DFT results

| Compound | Space group | System | Theory | Remark | Result |
|---|---|---|---|---|---|
| C10H14FeN4O12 | P-1 | - | B1WC | - | largest spin moment on one atom 3.701 μB |
| ordered Hf2IrAs0.75P0.25 | Cm | same cell size and shape as Hf8Ni4As3P | GGA-PBEsol | - | density of states within about 0.4 eV of the Fermi level 0.585 states/eV per atom |
| ordered In0.6Al0.4P | P4/mmm | - | PET-OMat-S (machine-learned potential) | - | elastic constant C11 105.6 GPa; elastic constant C12 55.60 GPa; elastic constant C13 25.92 GPa; elastic constant C33 105.2 GPa; elastic constant C44 -17.04 GPa |
| Cu4AlGaO7 | P63/mmc | - | GGA-PBEsol | doubtful | volume 10.6 Å³ per atom |
| MgZn4Se4Te | Imm2 | -2.4% biaxial strain in the (001) plane | PET-MAD-S 1.6+D3(BJ) (machine-learned potential) | - | volume 23.6 Å³ per atom |
| Ti3CoIr2Si3 | P3m1 | - | MACE-MPA-0 (machine-learned potential) | - | elastic constant C11 181.3 GPa; elastic constant C12 133.6 GPa; elastic constant C13 125.8 GPa; elastic constant C33 155.4 GPa; elastic constant C44 -205.4 GPa |
| C15 NbCr2 | Fd-3m | uniaxially strained by +2% along [110], zero transverse strain | r²SCAN | - | mean distance to the nearest neighbour 2.583 Å; shortest distance from Cr to its first shell of neighbours 2.439 Å; longest distance from Cr to its first shell of neighbours 2.487 Å |
| Pt5SSe4Te5 | P3m1 | -0.5% biaxial strain in the (0001) plane | r²SCAN+D3(BJ) | - | density of states within about 0.4 eV of the Fermi level 0.344 states/eV per atom; energy relative to the unstrained cell 0.628 meV/atom; mean in-plane stress, positive in tension -0.892 GPa |
| CuV3O8 | C2/m | +1% (010) biaxial strain, out-of-plane dimension fixed | GGA-PBEsol | doubtful: the result may have an error that comes from the set-up or the analysis | net moment 0.00 μB per atom |
| Mn2Ga3 | P4/m | NSP calculation | AM05 | doubtful: it includes the strain energy of another functional's geometry | energy relative to the ferromagnetic start 301.8 meV per Mn atom |
| Ti3Pt5 | P2/m | - | r²SCAN | - | energy of formation -0.94 eV per atom |
| Y3ScGa4O12 | Pm | same cell size and shape as Y3ScAl4O12 | r²SCAN | - | bulk modulus 278 GPa |
| HfZr2VN4 | Cm | ε_[100] = +1.5%, uniaxial | GGA-PBEsol | - | volume 11.0 Å³ per atom |
| Sc3Ni2Ag3 | P-62m | - | r²SCAN | - | elastic constant C33 121.4 GPa; elastic constant C44 39.95 GPa; Poisson's ratio (Hill average) 0.333; longitudinal speed of sound in a polycrystal 4.654 km/s; transverse speed of sound in a polycrystal 2.332 km/s; elastic Debye temperature 301.1 K |
| TiNbCo4 | R3m | - | r²SCAN | doubtful | volume 12.7 Å³ per atom |
| In6P4AsSb | P3m1 | -1% biaxial strain in the (0001) plane | r²SCAN | - | strain normal to the (0001) plane 0.541 % |
| ZnAl2GeO6 | R3 | - | r²SCAN | - | energy of formation -2.56 eV per atom |
| Ga2AlPSe3 | Cm | - | evGW@r²SCAN | - | calculated smallest direct gap 2.260 eV |
| Ba2GaNbO6 | P4/mmm | - | GW (G₀W₀@PBEsol) | - | calculated smallest direct gap 2.743 eV |
| Ta4VTi5 | P4/mmm | - | r²SCAN+rVV10 | - | density of states within about 0.2 eV of the Fermi level 1.867 states/eV per atom |
| Ti3Rh2Cu2Al | Pmm2 | (001)-plane biaxial strain: +0.8% | GGA-PBEsol | - | density of states within about 0.2 eV of the Fermi level 0.903 states/eV per atom; energy relative to the unstrained cell 0.248 meV/atom; mean in-plane stress, positive in tension 0.443 GPa |
| Ac2SiI2 | P-3m1 | +2% biaxial strain in the (0001) plane | rev-vdW-DF2 | - | volume 41.6 Å³ per atom |
| Sr3Bi2O8 | R-3m | - | GGA-PBEsol | - | mean electron mass 0.26 electron masses |
| ordered Ba0.5Sr0.5Mn2O4 | P-31m | - | PET-OMat-S (machine-learned potential) | - | elastic constant C11 96.32 GPa; elastic constant C12 96.89 GPa; elastic constant C13 48.52 GPa; elastic constant C33 98.64 GPa; elastic constant C44 18.10 GPa |